Formula & Space group & Case & Theory & Remark & Result & experiment \\
\hline
ordered CaMgSe0.25S0.25Te1.5 & Pm, #6 & - & r²SCAN & - & mean electronic relative permittivity 4.669; long-wavelength refractive index (mean over directions) 2.161 & - \\
ZrHfMo & P3m1 & - & GGA-PBEsol & without LO-TO splitting & highest zone-center phonon 175 cm⁻¹ & - \\
HfZrN2O & I4mm & +0.5% uniaxial strain along [110] & HSE & - & calculated smallest direct gap 2.936 eV & - \\
Cd$_{2}$Hg$_{2}$ZnSe$_{5}$ & Imm2 & - & GGA-PBEsol & - & formation energy -0.43 eV per atom & - \\
Mg2SbAsO6 & Cmcm & - & MACE-MPA-0 (machine-learned potential) & - & elastic Debye temperature 407.2 K & - \\
InGaB$_{2}$As$_{4}$ & Amm2 & using the InGaB$_{2}$P$_{4}$ cell parameters & HSE & doubtful & calculated smallest direct gap 0.702 eV & - \\
nitratine (NaNO3) & R-3c & - & HSE & - & lattice constant a 5.105 Å; lattice constant c 16.83 Å; density 2.230 g/cm³; mean distance to the nearest neighbour 1.482 Å; mean distance from Na to its 6 nearest neighbours 2.416 Å & a = 5.07, c = 16.829 Å (soda niter (calcite type), 298 K, X-ray diffraction), density = 2.257 g/cm³ (trigonal) \\
Mg$_{2}$Y$_{3}$Hf & P4/mmm & - & GGA-PBEsol & - & formation energy -0.01 eV per atom & - \\